Computed values

At the r²SCAN+rVV10 level, SF4 on an initially clean (111) surface of CoSi2, topmost layers Si-Co-Si (molecularly adsorbed at 0.91 per nm²) (remark: at best metastable, as a reacted form is lower in r2SCAN+rVV10) shows an adsorbate net charge from Bader analysis of -0.08 e and a change in work function on adsorption (ΔΦ) of 0.18 eV. At the rev-vdW-DF2 level, MoO(OH) adsorbed on Mo(111) shows a q_ads (Bader) of -1.04 e, an adsorption-induced work function shift Δφ for a surface area of 1.2 nm² per adsorbate of -0.10 eV and a wavenumber of the stiffest harmonic adsorbate mode of 3632 cm⁻¹. According to rev-vdW-DF2, Ru(CO)2 adsorbed on Ru(0001) with an O precoverage of 9.8 nm⁻² (cell cross-section 1.02 nm^2) has a q_ads (Bader) of 0.55 e, a ΔΦ_ads of -0.42 eV and a wavenumber of the stiffest harmonic adsorbate mode of 2027 cm⁻¹. At the rev-vdW-DF2 level, CH2C(CH2)N_ad on the mixed Ni–Si termination of NiSi(111) already covered by Si adatoms at an areal density of 13.0 nm⁻² (cell cross-section 1.16 nm^2) shows a q_ads (Bader) of -2.15 e, a ΔΦ_ads of -0.19 eV and a wavenumber of the stiffest harmonic adsorbate mode of 3147 cm⁻¹. According to r²SCAN+rVV10, C2H4 on the bare tungsten (110) surface (molecularly adsorbed at 0.88 per nm²) has an adsorbate net charge from Bader analysis of -0.88 e and a change in work function on adsorption (ΔΦ) of -0.49 eV. According to rev-vdW-DF2, SiH3SiHSiH3 adsorbed on Si-terminated hexagonal MoSi2(10-11) (remark: some starts fell apart, so it may be short-lived) has a q_ads (Bader) of -0.14 e, an adsorption-induced work function shift Δφ for a surface area of 1.07 nm² per adsorbate of -0.29 eV and a wavenumber of the stiffest harmonic adsorbate mode of 2152 cm⁻¹. At the r²SCAN+rVV10 level, clean monoclinic ZrO2(-111) substrate after SiH2 adsorption (molecularly adsorbed at 0.75 per nm²) (remark: a bond of the surface opens) shows an adsorbate net charge from Bader analysis of 1.64 e and a shift in the local vacuum level above the surface upon adsorption of -0.18 eV. According to rev-vdW-DF2, surface-bound CuO(acac) on Cu(111) (acac: acetylacetonate) has a q_ads (Bader) of -0.99 e, an adsorption-induced work function shift Δφ for a surface area of 0.9 nm² per adsorbate of -0.85 eV and a wavenumber of the stiffest harmonic adsorbate mode of 3057 cm⁻¹.